First-principles data

[HSE12] Hg₈S₆TeSe (Pm) (remark: doubtful: it includes the strain energy of another functional's geometry): energy of mixing from Hg4S3Se and Hg4S3Te in the Pmn21 structure = 1.882 meV/atom